DFT results

Task: estimate the HSE06 on r2SCAN+rVV10 geometries result for zinc blende GaN co-doped with 8.33% Mg and 8.33% Ti on the cation sites (relaxed lattice parameters and positions (zero stress), one Ga<sub>40</sub>Mg<sub>4</sub>Ti<sub>4</sub>N<sub>48</sub> SQS, no configurational averaging) (remark: not checked against measurements).
Answer: VBM position with the wurtzite VBM as zero, anion-aligned 0.02 eV and conduction band minimum relative to that of the wurtzite phase, anion-aligned 0.15 eV